Calculations on GeTe [R3m] (polar rhombohedral structure, in compression along [2-1-10], other stresses relaxed) with RPBE yield a true compressive stress at 7.5% compression of 3.15 GPa, a true compressive stress at 8% compression of 3.38 GPa, a true compressive stress at 10% compression of 4.47 GPa and a true compressive stress at 12% compression of 5.88 GPa.

With GGA-PBEsol, we obtain for gallium(III) antimonide [F-43m] (compression ∥ [100], all other σ$_{ij}$ = 0) a true compressive stress at 12% compression of 4.66 GPa, a true compressive stress at 14% compression of 4.79 GPa, a true compressive stress at 16% compression of 4.77 GPa and a true compressive stress at 18% compression of 4.64 GPa.